At the PBEsol level, inverse perovskite Ba3PbO shows a shear modulus (Hill average) of 26.67 GPa, a Young's modulus (Hill average) of 65.42 GPa, an elastic constant C11 of 73.25 GPa, an elastic constant C12 of 23.17 GPa, an elastic constant C44 of 27.81 GPa and a Poisson's ratio (Hill average) of 0.227.
According to r²SCAN, TiWN2 in No. 25 has a shear modulus (Hill average) of 259.2 GPa, a Young's modulus (Hill average) of 622.9 GPa, a Poisson's ratio (Hill average) of 0.202, a longitudinal speed of sound in a polycrystal of 7.973 km/s, a transverse speed of sound in a polycrystal of 4.874 km/s and an elastic Debye temperature of 746.6 K.
According to SevenNet-l3i5 (machine-learned potential), V2CSn MAX phase in No. 194 has a shear modulus (Hill average) of 47.35 GPa, a Young's modulus (Hill average) of 129.1 GPa, an elastic constant C11 of 231.0 GPa, an elastic constant C12 of 130.3 GPa, an elastic constant C13 of 121.5 GPa and an elastic constant C33 of 204.8 GPa.
At the PET-OMat-S+D3(BJ) (machine-learned potential) level, Na4Ag2Br5Cl in No. 65 shows a shear modulus (Hill average) of 13.03 GPa, a Young's modulus (Hill average) of 33.99 GPa, a highest zone-centre vibration of the computed cell of 200.7 cm⁻¹, an energy of mixing from Na2AgCl3 and Na2AgBr3 in the I4/mmm structure of 9.797 meV/atom, a Poisson's ratio (Hill average) of 0.305 and a longitudinal speed of sound in a polycrystal of 3.310 km/s.
At the SevenNet-l3i5 (machine-learned potential) level, Rb2InLuS4 in No. 10 shows a shear modulus (Hill average) of 22.81 GPa, a Young's modulus (Hill average) of 58.08 GPa, a Poisson's ratio (Hill average) of 0.273, a longitudinal speed of sound in a polycrystal of 3.962 km/s, a transverse speed of sound in a polycrystal of 2.214 km/s and an elastic Debye temperature of 246.9 K.
At the PET-OMAD-S (machine-learned potential) level, Mg5STe4 in Imm2 shows a shear modulus (Hill average) of 12.54 GPa, a Young's modulus (Hill average) of 33.86 GPa, a Poisson's ratio (Hill average) of 0.350, a longitudinal speed of sound in a polycrystal of 3.900 km/s, a transverse speed of sound in a polycrystal of 1.871 km/s and an elastic Debye temperature of 199.8 K.
At the PET-OMat-S (machine-learned potential) level, Ge4S6SeTe in No. 160 shows a shear modulus (Hill average) of 23.29 GPa, a Young's modulus (Hill average) of 60.00 GPa, an elastic constant C11 of 77.59 GPa, an elastic constant C12 of 29.05 GPa, an elastic constant C13 of 28.53 GPa and an elastic constant C33 of 99.83 GPa.
According to PET-MAD-S 1.6 (machine-learned potential), Sc2Zn2AsSbO2 in No. 99 has a shear modulus (Hill average) of 22.56 GPa, a Young's modulus (Hill average) of 61.75 GPa, an elastic constant C11 of 148.6 GPa, an elastic constant C12 of 62.39 GPa, an elastic constant C13 of 41.44 GPa and an elastic constant C33 of 123.8 GPa.